Calculated properties

r2SCAN+D3(BJ) run on trigonal W2SSe2Te (space group P3m1), P3m1-ordered, unlike-pair fraction 13% (remark: doubtful: a label or description may not fit the structure that was computed) finished: total energy minus that of the P3m1 configuration in which 22% of pairs are unlike = -6.033 meV/atom
rev-vdW-DF2 run on hexagonal ordered MoS0.5Te1.5 (space group P-6m2), P3m1-ordered, unlike-pair fraction 12% finished: total energy minus that of the P3m1 configuration in which 22% of pairs are unlike = 10.73 meV/atom